zinc-blende ZnS(110) (film thickness 5.7 Å) was studied in HSE06@PBE, where its calculated minimum direct band gap equals 3.649 eV. Experimentally, bulk ZnS (cubic, F-43m) has a band gap of 3.8 eV (single crystal).
TiO(11$\bar{2}$0) (P$\bar{6}$m2) (film thickness 8.4 Å) was studied in PBEsol+U, where its WF equals 4.03 eV. Measurements on TiO (phase not stated) find a work function of 4.7 eV (photoemission spectroscopy).
Within hybrid DFT (HSE06), Si$_{2}$GeSn (Pm) (biaxial ε$_{∥}$ = +1.5% in (010) ∥ {11-20}_hex of the parent lattice) is found to have a calculated highest occupied to lowest unoccupied eigenvalue gap of 0.084 eV.
Within DFT (PBEsol), SnSi$_{3}$ (Fmm2) is found to have a formation energy of 0.19 eV/atom.
Within DFT (PBEsol), TiWCP(11$\bar{2}$0) (R3m) (film thickness 4.7 Å) is found to have a mean density of states in a window of roughly ±0.2 eV centred on E$_{F}$ of 0.555 states/eV per atom.
An isolated sheet of SnGeSe$_{4}$ (P2/m) (2-layer-thick film) was studied in PBE+D3(BJ) (remark: doubtful), where its mean density of states in a window of roughly ±0.2 eV centred on E$_{F}$ equals 0.103 states/eV per atom.
A neutral W vacancy (site 3 of 3) in W3MoSe8 (Pmm2) (24-atom cell, from the pure elements) was studied in PET-OMat-S (machine-learned potential) (remark: doubtful: it includes the strain energy of another functional's geometry), where its defect formation enthalpy ΔH$_{f}$ equals 4.15 eV.
Li$_{2}$Mg$_{4}$CoAu (R$\bar{3}$m) was studied in DFT (r2SCAN), where its mean density of states in a window of roughly ±0.2 eV centred on E$_{F}$ equals 0.507 states/eV per atom.